[r2SCAN with independent particles and HSE06's gap, at 589 nm] xenotime YPO4 (I41/amd), gap: HSE06, wavelength: 589, thickness: 500: refractive index at 589 nm (for photon energies below the direct gap) = 1.74, birefringence at 589 nm (if below the direct band gap) = 0.076